According to HSE06 hybrid DFT, a (100)-oriented orthorhombic RhYO3 surface (Pnma) (terminated by 2 O over Y, from the bulk band edges) has an ionisation energy of 5.7 eV.
At the r2SCAN meta-GGA level, a (10-1)-oriented monoclinic Nb2Ca4O9 surface (P21/c) (terminated by O over CaO2, from the bulk band edges) shows an ionisation energy of 7.0 eV.